First-principles data

[r2SCAN+rVV10] tetragonal hafnium oxide (101) with an orthorhombic Cu2SnTe3(101) overlayer, lattice match 2 (remark: this method failed a lab check: work of separation): work of separation = 0.644 J/m²
[r2SCAN+rVV10] titanium dioxide (100) [P42/mnm] with a tetragonal lithium cyanamide (101) overlayer, lattice match 2: work of separation = 0.527 J/m², shortest distance across = 1.92 Å, interface dipole = -1.50 eV
[r2SCAN+rVV10] orthorhombic V3B4(001) with a cubic trivanadium silicide (100) overlayer: work of separation = 4.93 J/m², shortest distance across = 2.20 Å, contact potential = -0.295 eV
[r2SCAN+rVV10] tetragonal copper indium sulfide (110) with a rhombohedral strontium orthovanadate (01-12) overlayer: work of separation = 0.955 J/m², shortest distance across = 2.12 Å, interface dipole = -1.52 eV
[r2SCAN+rVV10] rhombohedral RbSmO2(10-14) with a cubic thorium monotelluride (110) overlayer (remark: this method failed a lab check: work of separation): work of separation = 1.00 J/m²
[r2SCAN+rVV10] cubic lanthanum bismuthide (100) with a cubic TiIr3(100) overlayer: work of separation = 2.62 J/m², shortest distance across = 2.80 Å, contact potential = 1.49 eV
[r2SCAN+rVV10] Im-3m Na(100) on P42/mnm GeO2(100), fit 2 (remark: this method failed a lab check: work of separation): work of separation = 0.977 J/m²
[r2SCAN+rVV10] orthorhombic aluminum tetraoxycarbide (110) with a cubic aluminum(111) overlayer (remark: this method failed a lab check: work of separation): work of separation = 0.938 J/m²